Simulation summary

r2SCAN meta-GGA predicts that TaInS2 [P-6m2, No. 187] has a formation energy of -0.97 eV/atom.
r2SCAN meta-GGA gives epsilon-TiH2 a formation energy of -0.55 eV/atom. In the lab, it shows a formation enthalpy of -144.3 kJ/mol (298.15 K).
r2SCAN+rVV10 gives Lu3BC3 [P4/mmm, No. 123] a formation energy of -0.66 eV/atom.
r2SCANh predicts that SI2 [P42nm, No. 102] has a formation energy of 0.13 eV/atom.
r2SCAN+rVV10 predicts that TiZnCu2S4 [P-42m, No. 111] has a formation energy of -0.81 eV/atom.
r2SCAN meta-GGA predicts that AgBiS2 [R-3m] has a formation energy of -0.31 eV/atom. Experimentally, AgBiS2 (phase not stated) has a formation enthalpy of -118.6 kJ/mol (298 K, EMF).
DFT-LDA gives AlLiI4 [I-4, No. 82] a formation energy of -0.83 eV/atom.
DFT (PBE) predicts that W3Al10Si2 [Cm] has a formation energy of -0.10 eV/atom.
r2SCAN meta-GGA predicts that AgZr2 [I4/mmm, No. 139] has a formation energy of -0.10 eV/atom.
r2SCAN meta-GGA gives WCoB [Pnma] a formation energy of -0.37 eV/atom.
r2SCAN+rVV10 gives Na5O2Cl [R3m, No. 160] a formation energy of -1.48 eV/atom.
DFT (PBEsol) gives Ni3Cd2S2 [R-3m] a formation energy of -0.38 eV/atom.
r2SCAN+rVV10 gives Cu2LiRbBr4 [I222, No. 23] a formation energy of -1.07 eV/atom.
optB86b-vdW predicts that HgC2N3 [P-1, No. 2] has a formation energy of 0.41 eV/atom.
r2SCAN+rVV10 predicts that Zn3LaP3 [P63/mmc, No. 194] has a formation energy of -0.74 eV/atom.
HSE06 hybrid DFT gives Al2GeSiS2 [P21/m, No. 11] a formation energy of -0.66 eV/atom.
r2SCAN+rVV10 predicts that CsAgPdBr6 [F-43m] has a formation energy of -0.68 eV/atom.
r2SCAN meta-GGA gives AlOs2Y2 [P4/mbm, No. 127] (spin polarization neglected) a formation energy of -0.29 eV/atom.
r2SCAN meta-GGA predicts that Pb6ThY [Fm-3m, No. 225] has a formation energy of -0.35 eV/atom.
r2SCAN+D4 predicts that HgBi4S2I2 [C2/m, No. 12] has a formation energy of -0.27 eV/atom.
r2SCAN+rVV10 gives tetragonal SnO a formation energy of -1.43 eV/atom. In the lab, SnO (P4/nmm) shows a formation enthalpy of -280.71 kJ/mol (romarchite).
r2SCAN+rVV10 gives CaIn5N2 [P-3m1] a formation energy of -0.36 eV/atom.
r2SCAN+rVV10 gives CrBi2S4Cl [C2/m, No. 12] a formation energy of -0.78 eV/atom.
r2SCAN meta-GGA gives Mn2SeS [Pmmn, No. 59] a formation energy of -1.00 eV/atom.
r2SCAN meta-GGA gives In3TlCa2 [P3m1, No. 156] a formation energy of -0.54 eV/atom.
r2SCAN meta-GGA gives Ru3Ti2Sb2 [R3m, No. 160] a formation energy of -0.65 eV/atom.
r2SCAN meta-GGA predicts that LuLi3As2 [P-3m1, No. 164] has a formation energy of -1.11 eV/atom.
r2SCAN meta-GGA gives NiGe3P4 [P-43m, No. 215] a formation energy of -0.16 eV/atom.
r2SCAN+rVV10 predicts that PtTl2S2 [Cmce, No. 64] has a formation energy of -0.47 eV/atom.
r2SCAN+rVV10 predicts that In2YbSe4 [Cccm, No. 66] has a formation energy of -1.10 eV/atom.
r2SCAN meta-GGA gives Pd5Th [P-62m, No. 189] a formation energy of -0.69 eV/atom.
r2SCAN meta-GGA predicts that VSbO4 [Pnna] has a formation energy of -2.06 eV/atom.